{"formula": "n-butane (C4H10)", "case": "2 GPa", "xc": "mTASK", "remark": "doubtful", "directionally averaged hole effective mass (harmonic mean) [mₑ]": 2.389}
{"formula": "BeMg3S2Te2", "sg": "R3m", "xc": "SG4", "formation energy [eV per atom]": -0.88}
{"formula": "dhcp Al", "sg": "P63/mmc", "case": "+2.25% biaxial strain in the (0001) plane", "xc": "PET-MAD-S 1.6 (machine-learned potential)", "remark": "without LO-TO splitting", "top zone-centre optical mode [cm-1]": 346}
{"formula": "ordered Hf0.5Zr0.5N", "sg": "C2/m", "xc": "PET-OMat-S (machine-learned potential)", "formation energy [eV per atom]": -1.82}